Crystal	Symmetry	Case	Method	Remark	Result
amorphous In-Ga-Zn-O (In:Ga:Zn = 2:3:1)	-	O atom (bonded to 1 In and 2 Ga; 2.78 Å from the defect) at an O vacancy holding one H (charge -1; as H on metal; the missing O was bonded to 1 In, 2 Ga and 1 Zn; nearest metals In at 1.6 Å, Ga at 2.0 Å, Ga at 2.1 Å, Zn at 2.7 Å and Ga at 3.5 Å)	LAK on r2SCAN geometries	such values missed their lab check; a learned potential made the glass; it may ionize in a larger cell; metals trap two of the electrons, and in HSE06 such forms are almost never as stable as charge +1	nuclear quadrupole coupling constant C_Q of ¹⁷O 4.14 MHz
α-cristobalite SiO2(101) with a single-silanol density of 4.9 nm⁻²	-	band of the O-H stretch of OH bonded to Si (one mode per cell) at the reacting site before the step O-SiMe3* + ZrCl4 → O-ZrCl3* + SiMe3Cl (earlier: SiMe3(NMe2) binds at O-H and loses NMe2 as HNMe2), 1.6 nm² per periodic cell	rev-vdW-DF2	-	average length of the stretching bonds 0.974 Å
monoclinic zirconia	P21/c	vacancy–Y complex (Va_O–Y_Zr), energetically preferred configuration in each charge state	DD-r2SCAN	the supercell may bias an open shell's anisotropy; not checked against measurements	dE_f/dε for biaxial strain in the (001) plane, tension positive, q = 0 -47 meV/%; slope of defect formation energy vs. axial tensile strain, uniaxial stress in the [100] direction, q = 0 -34 meV/%
hexagonal lanthanum oxide	P-3m1	H–Si complex (H_i–Si_La), charge +2, C1 but nearly Cs symmetry, local vibrational mode: the 4th highest of 7, a bend or wag of H across its bond to O	r2SCAN	may depend on the cell's size and k-points	deuterium isotopic shift Δν in the harmonic approximation (D substituted for the defect H) -228.3 1/cm; H/D wavenumber ratio in the harmonic approximation on deuteration of the defect 1.377; harmonic vibrational frequency shift on substituting ³⁰Si for the defect's ²⁸Si -1.0 1/cm
baddeleyite-type hafnium oxide	-	vacant O lattice site, threefold-coordinated O site, +2 charge state	PBEsol (partly with r2SCAN force constants) + T-matrix	not checked against measurements; the defect's scattering is probably a little low; a charged defect's resonance can depend on the cell's size; the host's anharmonic force constants fit less well than usual; a lower structure may have been missed; this charge state may not be the stable one	lowest resonant phonon-scattering frequency, sharp or broad, from the scattering phase shifts 5.2 THz
Ni substituting for Mo at the coincidence interface of tetragonal MoSi2(110) with Ti-terminated TiN(111)	-	one solute atom per 0.71 nm², matched at 4:9 surface cells, rotated by 0.1°, TiN strained by 0.9% and 0.6%	r2SCAN	this method missed its lab check; an idealized interface, with no sites tried inside the TiN; the conductor would break within itself first	Rice-Wang strengthening energy per solute atom (positive = strengthening, negative = embrittling), solute remaining on the TiN surface 1.86 eV; solute-induced change in the work of separation per unit area, with the solute left on the TiN fracture surface 0.42 J/m²
clean GaSb(110)	-	reaction Sb(CH3)3(g) → Sb(CH3)2* + CH3* (dissociative adsorption; Sb(CH3)2 goes to the Sb atom and CH3 to the Ga atom) at two bonded surface atoms (bare Ga and bare Sb), 1.58 nm² cell	transition-state theory on rev-vdW-DF2//r2SCAN+rVV10	r2SCAN+rVV10 missed its lab check on barriers; a higher saddle may lie on the way	log10 of the number of barrier crossings per second per free site from the gas at 1 Torr, 400 °C -5.9; log10 of the number of barrier crossings per second per free site from the gas at 1 Torr, 550 °C -4.6; log10 of the number of barrier crossings per second per free site from the gas at 1 Torr, 700 °C -3.6; log10 of the surface reaction rate constant in s⁻¹, starting from the adsorbed state, at 400 °C 0.7; log10 of the surface reaction rate constant in s⁻¹, starting from the adsorbed state, at 550 °C 3.0; log10 of the surface reaction rate constant in s⁻¹, starting from the adsorbed state, at 700 °C 4.6
rhombohedral lanthanum aluminate	-	Sr–F complex (Sr_La–F_O), energetically preferred configuration in each charge state	HSE06	rough, as the host's stress is far from linear; the supercell may bias an open shell's anisotropy; depends on the cell's size; not checked against measurements	(+1/0) charge transition level above the VBM at -1.5% hydrostatic volume change 0.081 eV; (+1/0) charge transition level above the VBM at +1.5% hydrostatic volume change 0.104 eV
amorphous In-Ga oxide (In:Ga = 1:2)	-	O vacancy with one H 3.7 Å away (charge 0; as H on metal; the missing O was bonded to 3 Ga; the metals nearest to the vacant site are Ga at 1.7 Å, In at 2.2 Å, In at 2.3 Å, In at 3.0 Å and Ga at 3.4 Å)	r2SCAN	not checked against measurements; a learned potential made the glass; this form is never the stable one in HSE06	standard deviation of the full EPR spectrum due to In, Ga and H hyperfine splittings 91.1 mT; standard deviation of the complete electron paramagnetic resonance line shape from hyperfine coupling to all indium, gallium and hydrogen nuclei but the single largest contributor 44.4 mT; fractional spin participation ratio in a supercell of approximately 180 atoms 0.041
Pt(CH3)2Cp adsorbed on Pt(111)	-	-	rev-vdW-DF2	an adsorbate's ring lies on the surface, and has nearly left its metal	net charge of the adsorbed species by Bader analysis 0.32 e; ΔΦ (after minus before adsorption) at one adsorbate per 1.29 nm² -1.13 eV; top harmonic vibrational frequency of the adsorbed species 3094 1/cm
reaction Co(iPr-amd)2(g) → Co(s) + HiPr-amd(g) + CH3CH(CH3)NCCH2(g) + CH3CN(g) + 1/2 C2H4(g) + H2(g)	-	HiPr-amd: N,N'-diisopropylacetamidine, iPr-amd: N,N'-diisopropylacetamidinate	r2SCAN+rVV10//rev-vdW-DF2	this method missed its lab check, putting depositions too far uphill	electronic energy of reaction 3.07 eV; Gibbs reaction energy at 200 °C, all gases at 1 bar each -0.20 eV; Gibbs reaction energy at 300 °C, all gases at 1 bar each -0.79 eV; Gibbs reaction energy at 400 °C, all gases at 1 bar each -1.37 eV
the reaction Al(CH3CH(CH2)CH3)(EtCp)* → Al(EtCp)* + CH3CH(CH2)CH3* on Al-terminated Ni2Al3(10-11)	-	-	optB88-vdW//rev-vdW-DF2	the same calculation in rev-vdW-DF2 missed its lab check; an adsorbate's ring lies on the surface, and has nearly left its metal	intrinsic activation energy of the surface step, from the adsorbed reactant 0.62 eV